optB86b-vdW run on Hf3SSe2Te3 (P3m1) finished: calculated band-gap energy = 0.00 eV
HSE run on Zr2Bi (I4/mmm) finished: calculated band-gap energy = 0.00 eV
HSE run on W2RuN (P-6m2) finished: calculated band-gap energy = 0.00 eV
rMS-RPBEl run on CsLaS2 (P6_3/mmc) finished: calculated band-gap energy = 2.94 eV
evGW0@PBEsol run on Sr2CaMgO4 (I-4m2) finished: calculated band-gap energy = 5.59 eV
HSE12s run on Sn2S3Te (P3m1) finished: calculated band-gap energy = 0.00 eV
r2SCAN+SOC run on Al2B2N2SbAs (Cm) finished: calculated band-gap energy = 0.00 eV
rev-vdW-DF2 run on MgCu2InGaS5 (Cm) finished: calculated band-gap energy = 0.28 eV